ωB97M-V//PBE0-D3(BJ) predicts that the gas-phase reaction Co(EtCp)2 + H2 → Co(EtCp)H + EtCpH (remark: not checked against measurements; the functionals disagree widely; a ground state's spin is unsure) has an enthalpy of reaction at 298 K of 151.9 kJ/mol, a ΔG (298 K, 1 bar) of 122 kJ/mol, a ΔG (500 K, 1 bar) of 102 kJ/mol and a ΔG (700 K, 1 bar) of 83 kJ/mol. rev-vdW-DF2//PBE0-D3(BJ) predicts that the gas-phase reaction WO2F2 → WOF2 + O (remark: not checked against measurements) has an enthalpy of reaction at 298 K of 732.6 kJ/mol. PBE0-D3(BJ) predicts that the gas-phase reaction SbEt3 + HF → SbEt2F + C2H6 (remark: not checked against measurements) has an enthalpy of reaction at 298 K of -74.8 kJ/mol and a ΔrS(298 K, 1 bar) of 21 J/(mol K). CCSD(T)//PBE0-D3(BJ) predicts that the gas-phase reaction WO2Cl2 + H2 → WO2HCl + HCl (remark: not checked against measurements) has an enthalpy of reaction at 298 K of 115.8 kJ/mol. PBE0-D3(BJ) predicts that the gas-phase reaction GeCl3(NHMe) → GeHCl3 + HN=CH2 (remark: not checked against measurements) has an enthalpy of reaction at 298 K of 140.2 kJ/mol and a ΔrS(298 K, 1 bar) of 149 J/(mol K). ωB97M-V//PBE0-D3(BJ) gives the gas-phase reaction Si3H8 → Si2H6 + SiH2 (remark: not checked against measurements) an enthalpy of reaction at 298 K of 222.8 kJ/mol. r²SCAN-D4//PBE0-D3(BJ) gives the gas-phase reaction SnMe3(OEt) → SnMe3(OH) + C2H4 (remark: not checked against measurements) an enthalpy of reaction at 298 K of 61.1 kJ/mol. ωB97M-V//PBE0-D3(BJ) predicts that the gas-phase reaction TaCl5 + HF → TaFCl4 + HCl has an enthalpy of reaction at 298 K of -35.8 kJ/mol, a ΔG (298 K, 1 bar) of -39 kJ/mol, a ΔG (500 K, 1 bar) of -41 kJ/mol and a ΔG (700 K, 1 bar) of -43 kJ/mol. ωB97M-V//PBE0-D3(BJ) predicts that the gas-phase reaction Si(OH)(OtBu)3 + NH3 → Si(NH2)(OH)(OtBu)2 + tBuOH (remark: not checked against measurements) has an enthalpy of reaction at 298 K of 55.7 kJ/mol, a ΔG (298 K, 1 bar) of 44 kJ/mol, a ΔG (500 K, 1 bar) of 33 kJ/mol and a ΔG (700 K, 1 bar) of 22 kJ/mol. PW6B95-D3(BJ)//ωB97X-D3(BJ) predicts that the gas-phase abstraction Ru(C6H6)(chd) + CH3 → Ru(cyclo[CH2CHCHCHCHCH])(C6H6) + CH4 (chd: 1,3-cyclohexadiene) (remark: the same calculation in ωB97M-V missed its lab check on transition metals' reaction enthalpies) has a ΔH_rxn at 298 K of -92.6 kJ/mol. ωB97M(2)//PBE0-D3(BJ) gives the gas-phase reaction Hf(MeCp)2Me(OMe) + H2O → Hf(MeCp)2(OH)(OMe) + CH4 (remark: not checked against measurements) an enthalpy of reaction at 298 K of -143.9 kJ/mol. ωB97M-V//PBE0-D3(BJ) gives the gas-phase reaction InH3 + H2O → InH2(OH) + H2 (remark: not checked against measurements) an enthalpy of reaction at 298 K of -24.5 kJ/mol, a ΔG (298 K, 1 bar) of -21 kJ/mol, a ΔG (500 K, 1 bar) of -20 kJ/mol and a ΔG (700 K, 1 bar) of -19 kJ/mol. ωB97M(2)//PBE0-D3(BJ) gives the gas-phase reaction CH3CH(CH3)NCCHNC(CH3)CH3 → CH3C(CH3)NCH + CH3CH(CH3)NC (remark: not checked against measurements) an enthalpy of reaction at 298 K of 181.5 kJ/mol. r²SCAN-D4//PBE0-D3(BJ) predicts that the gas-phase reaction Al(CH3)ClF → AlF + CH3Cl (remark: not checked against measurements) has an enthalpy of reaction at 298 K of 308.2 kJ/mol. PBE0-D3(BJ) gives the gas-phase reaction Rh(thd)(CO)2 + H2 → RhH(CO)2 + Hthd (thd: 2,2,6,6-tetramethyl-3,5-heptanedionato) (remark: not checked against measurements) an enthalpy of reaction at 298 K of 137.9 kJ/mol and a ΔrS(298 K, 1 bar) of 93 J/(mol K). r²SCAN-D4//ωB97X-D3(BJ) gives the addition VOCl3(g) + CH3OH(g) → V(CH3O)(OH)Cl3(g) (remark: not checked against measurements) a ΔH_rxn at 298 K of 17.7 kJ/mol. ωB97M(2)//PBE0-D3(BJ) predicts that the gas-phase reaction SiH3OC(CF3)(CHC(CF3)(O)) → SiHOC(CF3)(CHC(CF3)(O)) + H2 (remark: not checked against measurements; a ground state's spin is unsure) has an enthalpy of reaction at 298 K of 110.2 kJ/mol. r²SCAN-D4//ωB97X-D3(BJ) gives gas-phase silyl group transfer between Co(CH2CHCH2)(CO)3 and SiH2Cl2 producing Co(SiHCl2)(CO)3 and CH3CHCH2 (remark: not checked against measurements) a ΔH_rxn at 298 K of 21.7 kJ/mol. r²SCAN+rVV10//PBE0-D3(BJ) predicts that the gas-phase reaction HfCl4 → HfCl3 + Cl (remark: not checked against measurements) has an enthalpy of reaction at 298 K of 506.1 kJ/mol. ωB97M-V//PBE0-D3(BJ) gives the gas-phase reaction HfBr3 → HfBr2 + Br (remark: not checked against measurements; spin-contaminated) an enthalpy of reaction at 298 K of 412.7 kJ/mol. ωB97M-V//PBE0-D3(BJ) gives the gas-phase reaction Rh(acac)(cod) → Rh(cyclo[CH2CH2CHCHCH2CHCHCH])(acac) + H (acac: acetylacetonate, cod: 1,5-cyclooctadiene) (remark: not checked against measurements) an enthalpy of reaction at 298 K of 370.6 kJ/mol. ωB97M(2)//PBE0-D3(BJ) predicts that the gas-phase reaction AlHMe2 → AlMe + CH4 (remark: not checked against measurements) has an enthalpy of reaction at 298 K of 99.7 kJ/mol. r²SCAN-D4//ωB97X-D3(BJ) predicts that the gas-phase reaction CoCp(CO) + cyclo[NHSiH2NHSiH2] → CoH(cyclo[NSiH2NHSiH2])Cp(CO) (second reactant: a molecular model of a silazane ring of two Si; surface modeled: silicon nitride) (remark: not checked against measurements; a structure keeps a stray imaginary mode) has a ΔH_rxn at 298 K of -5.7 kJ/mol. ωB97M-V//ωB97X-D3(BJ) predicts that gas-phase H2O activation by PtCl2(CO) through oxidative addition to yield PtH(OH)Cl2(CO) (remark: this method missed its lab check on transition metals' reaction enthalpies) has a ΔH_rxn at 298 K of 57.4 kJ/mol, a reaction Gibbs free energy (T = 100 °C, p = 1 bar) of 112.0 kJ/mol, a reaction Gibbs free energy (T = 200 °C, p = 1 bar) of 126.3 kJ/mol, a reaction Gibbs free energy (T = 300 °C, p = 1 bar) of 140.5 kJ/mol and a reaction Gibbs free energy (T = 400 °C, p = 1 bar) of 154.3 kJ/mol.